compound & symmetry & system & functional & semilocal ionisation energy [eV] & semilocal electron affinity [eV] \\
\hline
N7 Sb1 Si6 & P31c & (10-10) slab & r²SCAN & 5.46 & 2.51 \\
Li1 O1 Rb1 & Cmce & (100) slab & r²SCAN & 1.54 & -1.36 \\